DFT results

We ran PBEsol on ordered Ge$_{1.5}$Si$_{1.5}$N$_{4}$ in #174 (+1% biaxial strain in the (0001) plane) and found that its strain energy is 3.153 meV per atom and its mean in-plane stress (negative in compression) is 4.513 GPa.
When bismuth selenide (Bi$_{2}$Se$_{3}$) in #62 (+2% biaxial strain in the (100) plane, other dimensions held) is calculated with CHGNet 0.3.0+D3(BJ) (machine-learned potential), the strain energy is 6.973 meV per atom and the mean in-plane stress (negative in compression) is 1.996 GPa.
When CsMgF3 in Pm-3m (+0.8% biaxial strain in the (001) plane) is calculated with PBE, the strain energy is 0.592 meV per atom and the mean in-plane stress (negative in compression) is 0.761 GPa.
We ran PET-OMAD-S (machine-learned potential) on ordered Hf$_{0.5}$Ti$_{0.5}$Si in #11 (-2.4% uniaxial strain along [100]) and found that its strain energy is 7.902 meV per atom and its uniaxial stress (tension positive) is -6.868 GPa.
We ran PBE+D3(BJ) on zinc silicon nitride (ZnSiN$_{2}$) in #160 (+1.6% biaxial strain in the (0001) plane, other dimensions held) and found that its strain energy is 6.992 meV per atom and its mean in-plane stress (negative in compression) is 6.628 GPa.
When La3In in P63/mmc (-1.2% biaxial strain in the (10-10) plane) is calculated with PET-OMat-S (machine-learned potential), the strain energy is 1.325 meV per atom and the mean in-plane stress (negative in compression) is -0.606 GPa.
We ran PET-OMat-S (machine-learned potential) on BaPdF$_{4}$ in #140 (-2.25% biaxial strain in the (110) plane, other dimensions held) and found that its strain energy is 7.361 meV per atom and its mean in-plane stress (negative in compression) is -3.076 GPa.
When a 2D sheet of MoSSe (+2% biaxial strain in its plane) is calculated with PBEsol, the strain energy is 10.78 meV per atom and the average in-plane stress (tensile positive) is 2.932 N/m.
When ZrWMo2N4 in P-3m1 (-0.5% biaxial strain in the (11-20) plane) is calculated with SevenNet-l3i5 (machine-learned potential), the strain energy is 0.781 meV per atom and the mean in-plane stress (negative in compression) is -2.287 GPa.
We ran PBEsol on La$_{2}$Pt$_{3}$Pd$_{3}$ in #115 (+1% biaxial strain in the (100) plane) and found that its strain energy is 2.028 meV per atom and its mean in-plane stress (negative in compression) is 1.690 GPa.
When TiWRuAl$_{2}$ in #107 (+2% uniaxial strain along [100], other dimensions held) is calculated with r2SCAN (remark: doubtful), the strain energy is 4.011 meV per atom.
When wurtzite GaN in P63mc (+1.5% biaxial strain in the (0001) plane) is calculated with PET-OMat-S+D3(BJ) (machine-learned potential), the strain energy is 6.700 meV per atom and the mean in-plane stress (negative in compression) is 6.087 GPa.
When InGaPAs in #156 (+2.4% biaxial strain in the (0001) plane, other dimensions held) is calculated with r2SCAN, the strain energy is 12.76 meV per atom and the mean in-plane stress (negative in compression) is 3.416 GPa.
When Ba$_{2}$SrTi$_{3}$O$_{9}$ in #25 (-3.6% uniaxial strain along [001], other dimensions held) is calculated with rigid-ion Morse (force field) (remark: doubtful), the strain energy is 13.48 meV per atom and the uniaxial stress (tension positive) is -10.14 GPa.
We ran SevenNet-0 (machine-learned potential) on PtNi$_{3}$Ge$_{2}$Si$_{2}$ in #6 (+4.5% biaxial strain in the (001) plane) and found that its strain energy is 21.89 meV per atom and its mean in-plane stress (negative in compression) is 5.460 GPa.
When h-BN in P63/mmc (+3% uniaxial strain along [1-100]) is calculated with r2SCAN+rVV10, the strain energy is 20.56 meV per atom and the uniaxial stress (tension positive) is 25.00 GPa.
When K$_{3}$ClI$_{2}$ in #164 (+1.2% biaxial strain in the (11-20) plane) is calculated with r2SCAN, the strain energy is 0.849 meV per atom and the mean in-plane stress (negative in compression) is 0.283 GPa.
We ran RPBE on SnGe3Se4 in Cm (+4.5% shear strain between [001] and [010]) and found that its strain energy is 4.610 meV per atom and its shearing stress (τ) is 1.237 GPa.
When a 2D sheet of tungsten disulfide (WS$_{2}$) (+1% biaxial strain in its plane) is calculated with MACE-MPA-0 (machine-learned potential), the strain energy is 2.982 meV per atom and the average in-plane stress (tensile positive) is 1.589 N/m.
We ran MACE-MPA-0 (machine-learned potential) on LaNdCuO4 in I4mm (-2.4% uniaxial strain along [110], other dimensions held) and found that its strain energy is 7.256 meV per atom and its uniaxial stress (tension positive) is -6.883 GPa.
When ordered In$_{0.25}$Al$_{0.75}$P in #156 (+1% biaxial strain in the (11-20) plane) is calculated with CHGNet 0.3.0 (machine-learned potential), the strain energy is 0.700 meV per atom and the mean in-plane stress (negative in compression) is 0.505 GPa.
When a 2D sheet of WCSe (+3% biaxial strain in its plane) is calculated with PET-OMAD-S (machine-learned potential), the strain energy is 10.36 meV per atom and the average in-plane stress (tensile positive) is 2.785 N/m.
When SiO2 in P6422 (+4.5% uniaxial strain along [1-100]) is calculated with PBE, the strain energy is 11.27 meV per atom and the uniaxial stress (tension positive) is 6.050 GPa.
When orthorhombic magnesium germanium nitride (+3% biaxial strain in the (001) plane) is calculated with PET-OMat-S (machine-learned potential), the strain energy is 20.02 meV per atom and the mean in-plane stress (negative in compression) is 8.399 GPa.